First-principles data

With SevenNet-0 (machine-learned potential), we obtain for PdNiGeSi [Pmc2₁] (remark: doubtful: it relaxed to a cell whose proportions differ from the given one's by over 8%) a formation energy from the elements of -0.5 eV/atom.
With DSH, we obtain for Sr₂In₂Si₂PN₅ [P1] a theoretical Eg (direct) of 2.944 eV.